DD-r2SCANH predicts that NaB2CO5 [P1] has a calculated band gap of 9.0 eV.